First-principles data

IrTe5 in C2/m, no. 12 by LDA -> electronic DOS in a window of about ±0.2 eV centered on the Fermi energy 0.497 states/eV per atom
(100)-oriented HfNi2Cu surface in I4/mmm, no. 139, 7.5 Å thin film by LDA -> electronic DOS in a window of about ±0.2 eV centered on the Fermi energy 0.857 states/eV per atom
HfNbMnCo in F-43m, (110) surface, 8.7 Å film by TASK -> electronic DOS in a window of about ±0.2 eV centered on the Fermi energy 0.810 states/eV per atom, degree of spin polarisation around E_F -16.77 %, largest local magnetic moment (spin contribution) 3.924 Bohr magnetons
HfTi3As2P2 in P3m1, (11-20) surface, 5.3 Å film by PBEsol -> electronic DOS in a window of about ±0.2 eV centered on the Fermi energy 0.522 states/eV per atom
(11-20)-oriented CoPt2Ni4 surface in R3m, no. 160, 3.9 Å thin film by r2SCAN -> electronic DOS in a window of about ±0.2 eV centered on the Fermi energy 0.945 states/eV per atom, degree of spin polarisation around E_F -56.45 %, largest local magnetic moment (spin contribution) 2.189 Bohr magnetons
(100)-oriented Au6Ag2Zn3 surface in C2/m, no. 12, 13.9 Å thin film by HSE06 -> electronic DOS in a window of about ±0.2 eV centered on the Fermi energy 0.265 states/eV per atom
ordered SrMg0.5Zn0.5, (110)-oriented slab, t ≈ 8 Å, outermost Mg atoms replaced with Tl by r2SCAN (remark: doubtful) -> electronic DOS in a window of about ±0.2 eV centered on the Fermi energy 0.944 states/eV per atom
(11-20)-oriented RhCoNiAl3 surface in P3m1, no. 156, 4.1 Å thin film by optB88-vdW -> electronic DOS in a window of about ±0.2 eV centered on the Fermi energy 0.686 states/eV per atom, largest local magnetic moment (spin contribution) 0.000 Bohr magnetons
(110)-oriented ordered Mg0.8Zn0.2Ag surface in P4/mmm, no. 123, 4.6 Å thin film by r2SCAN+SOC -> electronic DOS in a window of about ±0.2 eV centered on the Fermi energy 0.470 states/eV per atom
(100)-oriented ZrNbSb surface in Pnma, no. 62, 3.7 Å thin film by optB88-vdW (remark: doubtful) -> electronic DOS in a window of about ±0.2 eV centered on the Fermi energy 1.097 states/eV per atom
(10-10)-oriented Zr6CO2 surface in P-31m, no. 162, 4.9 Å thin film by r2SCAN -> electronic DOS in a window of about ±0.2 eV centered on the Fermi energy 0.849 states/eV per atom
La2Ni3Ge in P-6m2, no. 187 by HISS -> electronic DOS in a window of about ±0.2 eV centered on the Fermi energy 0.389 states/eV per atom
HfGe2BiO8, (100)-oriented slab, approximately 10 Å thick by vdW-DF2 -> electronic DOS in a window of about ±0.2 eV centered on the Fermi energy 0.211 states/eV per atom
(110)-oriented V3AsN surface in Cmcm, no. 63, 5.9 Å thin film by optB88-vdW -> electronic DOS in a window of about ±0.2 eV centered on the Fermi energy 0.838 states/eV per atom
(11-20)-oriented hexagonal niobium disilicide surface, 8.7 Å thin film by r2SCAN+SOC -> electronic DOS in a window of about ±0.2 eV centered on the Fermi energy 0.322 states/eV per atom
(001)-oriented epsilon-FeSi-type nickel monosilicide surface, 4.5 Å thin film by r2SCAN+rVV10 (remark: doubtful) -> electronic DOS in a window of about ±0.2 eV centered on the Fermi energy 0.396 states/eV per atom